compound, system, functional, average distance from each atom to its closest neighbor [Å], extent of the slab's atomic coordinates along the surface normal [Å], shortest interatomic distance [Å]
tetragonal rutile tin(IV) oxide (110), 13.5 Å thick film, GGA-PBEsol, 2.032, 12.96, 1.991